| crystal | space group | functional | result |
|---|---|---|---|
| LaSrKBr6 | No. 163 | r2SCAN+rVV10 | K 3p orbital occupancy per atom 6.0; centre of gravity of the occupied K 3p states with respect to the top of the valence band -11.58 eV; La 5d orbital occupancy per atom 1.6; La 4f orbital occupancy per atom 0.2; centre of gravity of the occupied La 4f states with respect to the top of the valence band -0.59 eV; Br 4p orbital occupancy per atom 5.6 |
| In7Cu2Ca3 | No. 166 | r2SCAN | Cu 3d orbital occupancy per atom 9.8; centre of gravity of the occupied Cu 3d states with respect to the Fermi energy -3.22 eV; In 5s orbital occupancy per atom 1.2; centre of gravity of the occupied In 5s states with respect to the Fermi energy -5.67 eV; In 5p orbital occupancy per atom 2.5; centre of gravity of the occupied In 5p states with respect to the Fermi energy -2.96 eV |
| Mo3Ta2 | No. 123 | r2SCAN | Ta 5d orbital occupancy per atom 3.9; centre of gravity of the occupied Ta 5d states with respect to the Fermi energy -2.16 eV; Mo 4d orbital occupancy per atom 5.3; centre of gravity of the occupied Mo 4d states with respect to the Fermi energy -2.25 eV |
| AlZn2Pd4Y | No. 166 | r2SCAN | Y 4d orbital occupancy per atom 2.1; centre of gravity of the occupied Y 4d states with respect to the Fermi energy -2.93 eV; Pd 4d orbital occupancy per atom 9.4; centre of gravity of the occupied Pd 4d states with respect to the Fermi energy -3.50 eV; Zn 3d orbital occupancy per atom 10; centre of gravity of the occupied Zn 3d states with respect to the Fermi energy -7.45 eV |